Calculated properties

1. gas-phase reaction TiCl(OiPr)3 → TiCl(OiPr)2 + OiPr: a collision-limit estimate on PBE0-D3(BJ) (remark: not checked against measurements) log10 of an upper bound on the high-pressure rate constant in s⁻¹ (200 °C) -22.6, log10 of an upper bound on the high-pressure rate constant in s⁻¹ (300 °C) -15.1, log10 of an upper bound on the high-pressure rate constant in s⁻¹ (400 °C) -9.8
2. gas-phase reaction [Zn(NHMe)2]2 → 2 Zn(NHMe)2: a collision-limit estimate on r2SCAN-D4//PBE0-D3(BJ) (remark: not checked against measurements) log10 of an upper bound on the high-pressure rate constant in s⁻¹ (200 °C) 3.3, log10 of an upper bound on the high-pressure rate constant in s⁻¹ (300 °C) 6.1, log10 of an upper bound on the high-pressure rate constant in s⁻¹ (400 °C) 8.1
3. gas-phase reaction AgCl(PMe3) → AgCl + PMe3: a collision-limit estimate on PBE0-D3(BJ) (remark: not checked against measurements) log10 of an upper bound on the high-pressure rate constant in s⁻¹ (200 °C) -2.7, log10 of an upper bound on the high-pressure rate constant in s⁻¹ (300 °C) 0.8, log10 of an upper bound on the high-pressure rate constant in s⁻¹ (400 °C) 3.3
4. gas-phase reaction ZrCl3(OiPr) → ZrCl3 + OiPr: a collision-limit estimate on ωB97M(2)//PBE0-D3(BJ) (remark: not checked against measurements) log10 of an upper bound on the high-pressure rate constant in s⁻¹ (200 °C) -36.9, log10 of an upper bound on the high-pressure rate constant in s⁻¹ (300 °C) -27.2, log10 of an upper bound on the high-pressure rate constant in s⁻¹ (400 °C) -20.4
5. gas-phase reaction SiCl3(NEtMe) → SiCl2(NEtMe) + Cl: a collision-limit estimate on ωB97M-V//PBE0-D3(BJ) (remark: not checked against measurements) log10 of an upper bound on the high-pressure rate constant in s⁻¹ (200 °C) -34.4, log10 of an upper bound on the high-pressure rate constant in s⁻¹ (300 °C) -25.4, log10 of an upper bound on the high-pressure rate constant in s⁻¹ (400 °C) -19.1
6. gas-phase reaction TiF4(NH3) → TiF4 + NH3: a collision-limit estimate on ωB97M(2)//PBE0-D3(BJ) (remark: not checked against measurements) log10 of an upper bound on the high-pressure rate constant in s⁻¹ (200 °C) 8.6, log10 of an upper bound on the high-pressure rate constant in s⁻¹ (300 °C) 10.0, log10 of an upper bound on the high-pressure rate constant in s⁻¹ (400 °C) 11.0
7. gas-phase reaction MoCl5(NMe2) → MoCl5 + NMe2: a collision-limit estimate on PBE0-D3(BJ) (remark: not checked against measurements) log10 of an upper bound on the high-pressure rate constant in s⁻¹ (200 °C) 5.2, log10 of an upper bound on the high-pressure rate constant in s⁻¹ (300 °C) 7.7, log10 of an upper bound on the high-pressure rate constant in s⁻¹ (400 °C) 9.4
8. gas-phase reaction MoF5(NHMe) → MoF5 + NHMe: a collision-limit estimate on PBE0-D3(BJ) (remark: not checked against measurements) log10 of an upper bound on the high-pressure rate constant in s⁻¹ (200 °C) -2.7, log10 of an upper bound on the high-pressure rate constant in s⁻¹ (300 °C) 1.2, log10 of an upper bound on the high-pressure rate constant in s⁻¹ (400 °C) 3.9
9. gas-phase reaction Ta(NEt)(OH)3 → Ta(NEt)(OH)2 + OH: a collision-limit estimate on ωB97M-V//PBE0-D3(BJ) (remark: not checked against measurements) log10 of an upper bound on the high-pressure rate constant in s⁻¹ (200 °C) -38.4, log10 of an upper bound on the high-pressure rate constant in s⁻¹ (300 °C) -28.5, log10 of an upper bound on the high-pressure rate constant in s⁻¹ (400 °C) -21.6
10. gas-phase reaction AuMe(OH2) → AuMe + H2O: a collision-limit estimate on CCSD(T)//PBE0-D3(BJ) (remark: not checked against measurements) log10 of an upper bound on the high-pressure rate constant in s⁻¹ (200 °C) 9.1, log10 of an upper bound on the high-pressure rate constant in s⁻¹ (300 °C) 10.3, log10 of an upper bound on the high-pressure rate constant in s⁻¹ (400 °C) 11.1
11. the gas-phase reaction PH2(NMe2) → PH2 + NMe2: a collision-limit estimate on r2SCAN-D4//PBE0-D3(BJ) (remark: not checked against measurements) log10 of an upper bound on the high-pressure rate constant in s⁻¹ (200 °C) -8.4, log10 of an upper bound on the high-pressure rate constant in s⁻¹ (300 °C) -3.7, log10 of an upper bound on the high-pressure rate constant in s⁻¹ (400 °C) -0.4
12. gas-phase reaction Ti(OMe)4(NH2Me) → Ti(OMe)4 + MeNH2: a collision-limit estimate on ωB97M(2)//PBE0-D3(BJ) (remark: not checked against measurements) log10 of an upper bound on the high-pressure rate constant in s⁻¹ (200 °C) 12.3
13. the gas-phase reaction Ru(CO)4(PH3) → Ru(CO)4 + PH3: a collision-limit estimate on ωB97M(2)//PBE0-D3(BJ) (remark: not checked against measurements) log10 of an upper bound on the high-pressure rate constant in s⁻¹ (200 °C) 3.1, log10 of an upper bound on the high-pressure rate constant in s⁻¹ (300 °C) 5.7, log10 of an upper bound on the high-pressure rate constant in s⁻¹ (400 °C) 7.4
14. gas-phase reaction AlF2 → AlF + F: a collision-limit estimate on ωB97M(2)//PBE0-D3(BJ) (remark: not checked against measurements) log10 of an upper bound on the high-pressure rate constant in s⁻¹ (200 °C) -31.7, log10 of an upper bound on the high-pressure rate constant in s⁻¹ (300 °C) -23.4, log10 of an upper bound on the high-pressure rate constant in s⁻¹ (400 °C) -17.6
15. gas-phase reaction InMe2(OtBu) → InMe(OtBu) + Me: a collision-limit estimate on ωB97M(2)//PBE0-D3(BJ) (remark: not checked against measurements) log10 of an upper bound on the high-pressure rate constant in s⁻¹ (200 °C) -10.8, log10 of an upper bound on the high-pressure rate constant in s⁻¹ (300 °C) -5.8, log10 of an upper bound on the high-pressure rate constant in s⁻¹ (400 °C) -2.2
16. gas-phase reaction GeF3Cl → GeF2Cl + F: a collision-limit estimate on ωB97M-V//PBE0-D3(BJ) (remark: not checked against measurements) log10 of an upper bound on the high-pressure rate constant in s⁻¹ (200 °C) -37.7, log10 of an upper bound on the high-pressure rate constant in s⁻¹ (300 °C) -28.0, log10 of an upper bound on the high-pressure rate constant in s⁻¹ (400 °C) -21.2
17. gas-phase reaction Hf(NMe2)3(dmae) → Hf(NMe2)3 + dmae, dmae: 2-dimethylaminoethoxo: a collision-limit estimate on PBE0-D3(BJ) (remark: not checked against measurements) log10 of an upper bound on the high-pressure rate constant in s⁻¹ (200 °C) -34.1, log10 of an upper bound on the high-pressure rate constant in s⁻¹ (300 °C) -24.4, log10 of an upper bound on the high-pressure rate constant in s⁻¹ (400 °C) -17.6
18. gas-phase reaction Ti(NMe2)(OH)3 → Ti(OH)3 + NMe2: a collision-limit estimate on ωB97M-V//PBE0-D3(BJ) (remark: not checked against measurements; unsure, as CCSD(T) disagrees) log10 of an upper bound on the high-pressure rate constant in s⁻¹ (200 °C) -11.5, log10 of an upper bound on the high-pressure rate constant in s⁻¹ (300 °C) -6.2, log10 of an upper bound on the high-pressure rate constant in s⁻¹ (400 °C) -2.4
19. gas-phase reaction Sn(vinyl)4 → Sn(vinyl)3 + vinyl: a collision-limit estimate on CCSD(T)//PBE0-D3(BJ) (remark: not checked against measurements) log10 of an upper bound on the high-pressure rate constant in s⁻¹ (200 °C) -16.4, log10 of an upper bound on the high-pressure rate constant in s⁻¹ (300 °C) -10.2, log10 of an upper bound on the high-pressure rate constant in s⁻¹ (400 °C) -5.9
20. the gas-phase reaction SnCl2(thf) → SnCl2 + THF, thf: tetrahydrofuran: a collision-limit estimate on CCSD(T)//PBE0-D3(BJ) (remark: not checked against measurements) log10 of an upper bound on the high-pressure rate constant in s⁻¹ (200 °C) 9.1, log10 of an upper bound on the high-pressure rate constant in s⁻¹ (300 °C) 10.7, log10 of an upper bound on the high-pressure rate constant in s⁻¹ (400 °C) 11.8
21. gas-phase reaction SiH(NMe2)3 → Si(NMe2)3 + H: a collision-limit estimate on CCSD(T)//PBE0-D3(BJ) (remark: not checked against measurements) log10 of an upper bound on the high-pressure rate constant in s⁻¹ (200 °C) -26.3, log10 of an upper bound on the high-pressure rate constant in s⁻¹ (300 °C) -18.7, log10 of an upper bound on the high-pressure rate constant in s⁻¹ (400 °C) -13.3
22. gas-phase reaction GeCl3(StBu) → GeCl3 + StBu: a collision-limit estimate on r2SCAN-D4//PBE0-D3(BJ) (remark: not checked against measurements) log10 of an upper bound on the high-pressure rate constant in s⁻¹ (200 °C) -11.6, log10 of an upper bound on the high-pressure rate constant in s⁻¹ (300 °C) -6.2, log10 of an upper bound on the high-pressure rate constant in s⁻¹ (400 °C) -2.3
23. the gas-phase reaction BMe2(acac) → BMe2 + acac, acac: acetylacetonato: a collision-limit estimate on ωB97M-V//PBE0-D3(BJ) (remark: not checked against measurements) log10 of an upper bound on the high-pressure rate constant in s⁻¹ (200 °C) -39.3, log10 of an upper bound on the high-pressure rate constant in s⁻¹ (300 °C) -28.6, log10 of an upper bound on the high-pressure rate constant in s⁻¹ (400 °C) -21.2
24. gas-phase reaction BMe(NMe2)2 → B(NMe2)2 + Me: a collision-limit estimate on CCSD(T)//PBE0-D3(BJ) (remark: not checked against measurements) log10 of an upper bound on the high-pressure rate constant in s⁻¹ (200 °C) -27.3, log10 of an upper bound on the high-pressure rate constant in s⁻¹ (300 °C) -19.3, log10 of an upper bound on the high-pressure rate constant in s⁻¹ (400 °C) -13.7